DFT results

Formula	Symmetry	System	Theory	Remark	Result
UO2F2	R-3m	-	HSE06+D3(BJ)	doubtful	electron band mass 7.52 m_0
trigonal silver fulminate (AgNCO)	R-3	-	DFT (PBEsol)	-	theoretical largest energy gap near the Fermi level 2.876 eV; theoretical energy gap between occupied and unoccupied states 2.876 eV
MnGa4	Im-3m	Al_{Mn}, 1 of 8 replaced	r2SCAN meta-GGA	doubtful	total magnetic moment per cell 1.176 μ_B
KAgO2	Pmmm	neutral Ag vacancy, 32-atom cell, from the pure elements	DFT (PBEsol)	-	formation enthalpy 4.04 eV
Y2PtN2	I4/mmm	neutral N vacancy, 25-atom cell	r2SCAN meta-GGA	-	density of electronic states g(E) within roughly 0.4 eV on either side of the Fermi level 0.163 states/eV per atom
SrCaAg	I4mm	-	DFT (PBEsol)	-	density of electronic states g(E) within roughly 0.2 eV on either side of the Fermi level 0.863 states/eV per atom; mean Fermi velocity ⟨v_F⟩ 4.143 10⁵ m/s; VRH shear modulus G 13.19 GPa; isotropic Young's modulus in the Voigt–Reuss–Hill (VRH) scheme 33.65 GPa; elastic constant C11 45.54 GPa; elastic constant C12 16.07 GPa
Ti3Mo	Fm-3m	-	PET-OMat-S (machine-learned potential)	-	VRH shear modulus G 2.43 GPa; isotropic Young's modulus in the Voigt–Reuss–Hill (VRH) scheme 7.26 GPa; maximum zone-centre vibrational frequency of the computational cell 221.8 cm⁻¹; Poisson's ratio (Voigt–Reuss–Hill average) 0.490; longitudinal sound velocity v_l (polycrystalline) 4.602 km s⁻¹; isotropic aggregate V_S 0.634 km s⁻¹
RuRh7Pt4	P-3m1	Au substituting for Rh (site 4 of 4), 14.3% Au	WC	-	density of electronic states g(E) within roughly 0.4 eV on either side of the Fermi level 1.381 states/eV per atom
Mg5GaSn	P4/mmm	In_{Ga}, 1 of 8 replaced	r2SCAN meta-GGA	doubtful	density of electronic states g(E) within roughly 0.4 eV on either side of the Fermi level 0.251 states/eV per atom
Hf3Fe8Ga	Cm	Fe_{Hf}[0] (next to 12 Fe, 3 Ga and 1 Hf), 36-site supercell, all Δμ = 0 relative to the elemental phases	r2SCAN meta-GGA	doubtful	formation enthalpy 1.44 eV
CoCu2Al2	I4/mmm	-	EAM (force field)	-	atomic volume 13.7 A^3/atom
IrPt2S6	C2/m	V_{S}[0] (next to 3 Pt), 27-site supercell, all Δμ = 0 relative to the elemental phases	rVV10	-	formation enthalpy 1.69 eV